Calculated properties

Formula	Symmetry	Case	Method	Peak relaxation-time-normalized power factor at 300 K [×10¹⁰ W/(m K² s)]	Peak relaxation-time-normalized power factor at 600 K [×10¹⁰ W/(m K² s)]	Peak relaxation-time-normalized power factor at 900 K [×10¹⁰ W/(m K² s)]
LuBiO4	P2/c, No. 13	holes in the valence band	HSE06 with spin–orbit coupling	12	31	43